DFT results

AgF (silver fluoride) (space group I4/mmm, #139), using the HgF cell parameters by r²SCAN+rVV10 (remark: without LO-TO splitting) → highest optical phonon frequency at Γ 213 cm-1